Calculated properties

[r²SCAN+D3(BJ)] TaNbS4 [P-6m2], 3 + 3 superlattice: theoretical band gap Eg = 0.00 eV
[PBEsol+DMFT] MnB [I41/amd]: theoretical band gap Eg = 0.00 eV [experiment: MnB (Pnma): band gap 0 eV (a metal, no gap)]
[DFT (PBEsol)] hexagonal HgAs2 [P63/mmc, #194] (remark: doubtful): theoretical band gap Eg = 0.00 eV
[DFT (PBEsol)] tetragonal CaYSeS [P4mm, #99], superlattice period 2 + 2: theoretical band gap Eg = 0.00 eV
[DFT (r2SCAN)] Nb4Se3S3 [Pm], 1 + 1 superlattice: theoretical band gap Eg = 0.00 eV
[AM05] trigonal Ba2AlGaSn2H2 [P3m1, #156], superlattice period 2 + 2: theoretical band gap Eg = 0.51 eV
[hybrid DFT (HSE06)] AgAuZnGeTe4 [I-4], 1 + 1 superlattice: theoretical band gap Eg = 0.44 eV
[hybrid DFT (HSE06)] monoclinic Ba3SrCa4Si4 [Pm, #6]: theoretical band gap Eg = 0.73 eV
[hybrid DFT (HSE06)] orthorhombic MgCdTe2 [Pmmm, #47], superlattice period 3 + 3: theoretical band gap Eg = 0.00 eV
[hybrid DFT (HSE06)] orthorhombic Ti4Cu3Ni3 [Cmmm, #65], superlattice period 1 + 1: theoretical band gap Eg = 0.00 eV
[HSEsol] trigonal CrMoP2 [P-3m1, #164], superlattice period 1 + 1: theoretical band gap Eg = 0.00 eV
[HSE06+D3(BJ)] rhombohedral InGaSe3 [R3m, #160]: theoretical band gap Eg = 1.20 eV
[hybrid DFT (HSE06)] La2TeSO2 [C2/m], 4 + 4 superlattice: theoretical band gap Eg = 1.06 eV
[DFT (PBEsol)] tetragonal Ta3Ni2 [I4/mmm, #139]: theoretical band gap Eg = 0.00 eV
[HSE12s] IrRh2Ga3 [P4/mmm]: theoretical band gap Eg = 0.00 eV
[hybrid DFT (HSE06)] Mg2RuAg [P4/mmm]: theoretical band gap Eg = 0.00 eV
[HSEsol] FeCl2, 2D form, two monolayers in the same orientation, chlorine above chlorine (remark: doubtful: the run may have ended in a false, metastable or unconverged electronic or spin state): theoretical band gap Eg = 0.00 eV
[DFT (PBEsol)] orthorhombic BaPt2CuAgAu [Pma2, #28], superlattice period 2 + 2: theoretical band gap Eg = 0.00 eV
[DFT (r2SCAN)] triclinic Zr2HfGeO8 [P-1, #2], superlattice period 2 + 2: theoretical band gap Eg = 4.58 eV
[MS-PBEl] Cu3Au-type MnNi3: theoretical band gap Eg = 0.00 eV [experiment: band gap 0 eV (ordered fcc, metallic, no gap)]
[HSE03] Au2NiGa [I4/mmm]: theoretical band gap Eg = 0.00 eV
[DD-r²SCANH] rhombohedral NbSe2H [R3m, #160]: theoretical band gap Eg = 1.98 eV
[hybrid DFT (HSE06)] orthorhombic Al2Se3 [Imm2, #44]: theoretical band gap Eg = 2.47 eV [experiment: Al2Se3 (defect wurtzite, P63mc): band gap 3.1 eV (300 K)]
[hybrid DFT (HSE06)] monoclinic Ir4In3Pb3 [P2/m, #10], superlattice period 1 + 1: theoretical band gap Eg = 0.00 eV